DFT (r2SCAN) run on Sc3PdCu8 in P3m1 finished: compression modulus = 128 GPa
r²SCAN+rVV10 run on potassium gold chloride (KAuCl2) in No. 166 finished: K 3p PDOS per atom integrated over occupied states = 6.0, occupied K 3p band center relative to the valence band maximum = -12.41 eV, Au 5d PDOS per atom integrated over occupied states = 9.6, occupied Au 5d band center relative to the valence band maximum = -1.87 eV, Cl 3p PDOS per atom integrated over occupied states = 5.6, occupied Cl 3p band center relative to the valence band maximum = -2.45 eV
DFT (r2SCAN) run on iridium zinc boride (IrZnB) in No. 11 finished: ⟨V_Bader⟩(Ir) = 16.9 Å^3, ⟨V_Bader⟩(Zn) = 11.7 Å^3, ⟨V_Bader⟩(B) = 7.0 Å^3
DFT (r2SCAN) run on Ag2SnF6 in P42/mnm finished: mean Bader effective charge Q_B of Ag = 0.83 e, mean Bader effective charge Q_B of Sn = 2.82 e, mean Bader effective charge Q_B of F = -0.75 e
DFT (r2SCAN) run on Fe-Ni-Pd compound FeNiPd4 in No. 12 finished: compression modulus = 179 GPa
DFT (r2SCAN) run on Sr-Au-Zn compound Sr5AuZn4 in No. 123 (remark: metallic, and in good metals electrons carry most of the heat) finished: ratio of bulk to shear moduli (K/G) = 1.68, longitudinal sound velocity = 3.28 km/s, shear sound velocity = 1.89 km/s, Debye sound velocity v_D = 2.10 km/s, Debye temperature θ_D = 204 K, minimum lattice contribution to the thermal conductivity = 0.42 W/m-K
DFT (r2SCAN) run on V-W-Ir compound VWIr2 in No. 65 finished: mean atomic volume = 14.3 Å³/atom
DFT (r2SCAN) run on LaInPO in No. 166 finished: ab-plane effective electron mass = 1.2 mₑ, conduction-band effective mass along c = 5.9 mₑ
DFT (r2SCAN) run on Y-Cu-Zn compound Y3Cu4Zn2 in No. 12 finished: mean atomic volume = 18.8 Å³/atom
DFT (r2SCAN) run on Sc2MgCu in P4/mmm finished: real part of the dielectric constant at a wavelength of 633 nm = -6.2, imaginary relative permittivity (2nk) at 633 nm = 14
DFT (r2SCAN) run on rhodium ruthenium tantalum oxide (RhRuTaO6) in No. 102 finished: principal EFG component V_zz at the Rh site = -4.80 ×10²¹ V/m², asymmetry parameter of the electric field gradient at Rh = 0.17, principal EFG component V_zz at the Ru site = 13.0 ×10²¹ V/m², asymmetry parameter of the electric field gradient at Ru = 0.21, modulus of the ruthenium nuclear quadrupole coupling e²Qq/h = 144 MHz, highest Ru NQR frequency = 42.9 MHz
r²SCAN+rVV10 run on rubidium cerium tin selenide (Rb2CeSnSe4) in No. 10 finished: mean Bader effective charge Q_B of Rb = 0.79 e, mean Bader effective charge Q_B of Ce = 1.84 e, mean Bader effective charge Q_B of Sn = 0.99 e, mean Bader effective charge Q_B of Se = -1.10 e
DFT (r2SCAN) run on TaV5Mo4 in P4/mmm finished: ρλ product along the least favorable axis = 10.3 ×10⁻¹⁶ Ω m²
DFT (r2SCAN) run on YMgGe in I4/mmm finished: unscreened Drude plasma energy = 3.05 eV, minimum principal-axis bare plasma energy ħω_p,min = 2.10 eV, lowest plasmon energy ħω_pl = 14.56 eV, solar absorptance at zero transmittance = 53 %, daylight transmittance of a 10 nm film = 31 %, spectral width of the hyperbolic regime = 0.00 eV
r²SCAN+rVV10 run on RbNa2SbS4 in No. 121, 121Sb Mössbauer spectrum finished: Sb isomer shift relative to InSb = 2.87 mm/s, quadrupolar coupling constant at the Sb nucleus = -0.40 mm/s, principal EFG component V_zz at the Sb site = 0.90 ×10²¹ V/m², asymmetry parameter of the electric field gradient at Sb = 0.00
DFT (r2SCAN) run on Sc-Mn-Pt compound ScMnPt2 in No. 47 finished: partial DOS of Sc 3d states at E_F per eV and Sc atom = 0.31, partial DOS of Mn 3d states at E_F per eV and Mn atom = 0.22, partial DOS of Pt 5d states at E_F per eV and Pt atom = 0.15